| crystal | system | method | remark | result |
|---|---|---|---|---|
| vacuum-separated HfO2 (011) slab containing 8 cation planes and constructed from the non-centrosymmetric orthorhombic structure (space group Pca2_1) | polar axis [001], (1×2) surface cell of 74 Å² with 1 × (OH⁻ adsorbed on the P+ surface, H⁺ on the P− surface) | PBEsol on r2SCAN+rVV10 geometries | not checked against measurements; includes the effect of the field from its faces' net charge; the bare film is only metastable | formation energy per pair of surface charges from the clean film and H2O (negative when energetically favoured) -3.211 eV |
| amorphous SiO2 with 4.1 OH per nm² | band of the O-H stretch of hydrogen-bonded OH bonded to Si (the 3rd highest in wavenumber of 3 such; one mode per cell) at the reacting site after the step O-H* + SiMe3(OEt) → O-SiMe2(OEt)* + CH4, 1.5 nm² cell | rev-vdW-DF2 | one small patch, and a learned potential made the glass; the product may have lower forms | mean bond distance of the stretching bonds 1.004 Å |